GFN1-xTB (tight binding) predicts that SnSi7 (Amm2) (-2% (001) biaxial strain) has a lowest optical phonon at the zone centre (negative if imaginary) of 40.95 cm⁻¹.

r2SCAN+D3(BJ) gives Zr3CN2 (C2/m) (remark: doubtful: it includes the strain energy of another functional's geometry) a formation energy of -1.75 eV/atom.

GGA-PBEsol gives SnGeO4 (P-421m) a volume of 10.8 Å³/atom.

WC predicts that Al3P2As (P3m1) has a volume of 21.3 Å³/atom.